Ti(C2H4)I3 adspecies on the Al termination of Al3Ti(110) by rev-vdW-DF2 (remark: some starts fell apart, so it may be short-lived) -> nearest-neighbour Ti_ads–Al_surf distance 2.72 Å, shortest Ti-Ti bond length at the adsorbate/surface interface 2.80 Å, nearest-neighbour C_ads–Al_surf distance 2.04 Å, nearest-neighbour I_ads–Al_surf distance 2.71 Å, Ti-C bond length of the adsorbed species 2.37 Å, C–C bond length in the adsorbate 1.53 Å
Si-C cleavage by F⁻(aq) in Si(OH)F2-CH2SiH3 (cluster model for SiC or SiCO), 3 extra explicit H2O, [etchant] = 1 M, associative pathway by PBE0-D3(BJ)/SMD//B3LYP-D4 (remark: this method missed its lab check) -> Gibbs energy of activation at 25 °C taken as the largest increase from the reactants or any preceding minimum 138.8 kJ mol⁻¹, log10 of the Eyring rate constant per bond (s⁻¹) at 25 °C and 1 M etchant -11.5